Computed values

Calculations on the negatively charged NV center in cubic SiC with Sn at one side site and two back sites and strain components of +1.3%, +1.3% and 0% with PBE spin-spin tensor yield an axial ZFS parameter of 1543 MHz and a rhombic ZFS parameter of 144 MHz.